formula & space group & system & functional & remark & energy relative to the ferromagnetic start [meV per Cr atom] \\
\hline
NiAs-type CrTe & - & non-spin-polarized & GGA-PBE & doubtful & 489.7 \\
orthorhombic perovskite lanthanum chromium oxide & - & ↑↓↑↓ spin stacking of (110) planes & PBE+U & doubtful: it includes the strain energy of another functional's geometry & -33.44 \\
spinel Cr$_2$CdS$_4$ & No. 227 & non-spin-polarized & PBEsol+U & doubtful: it includes the strain energy of another functional's geometry & 2517 \\
cubic spinel Cr$_2$CdO$_4$ & - & non-spin-polarized & PBEsol+U & doubtful: it includes the strain energy of another functional's geometry & 3157 \\
NiAs-type CrSb & P63/mmc & spins alternating (0001) planes & SCAN & doubtful: it includes the strain energy of another functional's geometry & -120.2 \\
Cr$_2$CN & No. 166 & AFM stacking of FM (11-20) layers & AM05 & doubtful: it includes the strain energy of another functional's geometry & 34.07 \\